Computed values

1. Li3InGa2O6 [C2/m, monoclinic]: r2SCAN+rVV10 volume 9.4 Å³/atom